Computed values

PBEsol+DMFT at 600 K, paramagnetic gives copper metaphosphate (space group No. 15) (double counting: following, kelvin: 600) a DMFT long-time local moment along one axis in the paramagnetic state, maximum over sites of 0.9 Bohr magnetons and a largest instantaneous local magnetic moment along one axis from DMFT of 0.95 Bohr magnetons.

DFT (r2SCAN) predicts that alpha-protactinium has a theoretical density of 15.67 g cm⁻³, an E_hull (compound itself excluded from the hull) of 1 meV/atom, an atomisation energy per atom of 6.37 eV atom⁻¹ and a density of states at the Fermi level of 2.16 per eV per atom. When it is measured, the density is 15.37 g/cm³ (body-centred tetragonal, 293 K, X-ray) and the cohesive energy is 606.7 kJ/mol (standard enthalpy of atomisation).

HSEsol predicts that wurtzite cadmium selenide has a magnetization M of 0.00 Bohr magnetons per atom.

r2SCAN+D4 gives F₇OPS (space group No. 1) a magnetization M of 0.00 Bohr magnetons per atom.

DFT (r2SCAN) gives K2AuO (space group Pnnm) a volume per atom of 23.7 Å3/atom.

DFT (r2SCAN) predicts that B₂CrMn₃ (space group No. 42) has a volume per atom of 9.1 Å3/atom.

DFT (r2SCAN) predicts that Au₃In₂Lu₂Rh (space group No. 115) has a volume per atom of 19.5 Å3/atom.

DFT (r2SCAN) gives Ni₁₇Y₂ (space group No. 166) a μ0H_K from r2SCAN of 2.3 T, a magnetic hardness parameter κ (r2SCAN) of 1.58, an upper limit of (BH)_max in r2SCAN of 40 kJ/m³ and a μ_0M (r2SCAN) of 0.45 T.

hybrid DFT (HSE06) predicts that K2BiScTe4 (space group R-3m) has a volume per atom of 34.7 Å3/atom.

DFT (r2SCAN) gives AgFeKTe₂ (space group No. 119) a volume per atom of 29.4 Å3/atom.

r2SCAN+rVV10 predicts that PbTe₃Tl₄ (space group No. 166) has a theoretical density of 8.48 g cm⁻³, an E_hull (compound itself excluded from the hull) of 34 meV/atom and an atomisation energy per atom of 2.86 eV atom⁻¹. Experiment gives PbTe3Tl4 (tetragonal, I4/mcm) a density of 9.161 g/cm³ (calculated from measured lattice parameters, X-ray).

DFT (PBE) predicts that Co₅Fe₂Ga (space group No. 139) has a magnetization M of 1.66 Bohr magnetons per atom.

r2SCAN+D4 gives BrFHg₄O₂ (space group No. 5) an E_form of -0.65 eV atom⁻¹.

DFT (r2SCAN) gives CuMoO4 (space group I41/a) a magnetization M of 0.00 Bohr magnetons per atom.

DFT (r2SCAN) gives Ge₂KPd₂Sr (space group No. 4) a magnetization M of 0.00 Bohr magnetons per atom.

DFT (LDA) gives ordered BiI₁.₅Cl₁.₅ (space group No. 5) a volume per atom of 36.1 Å3/atom.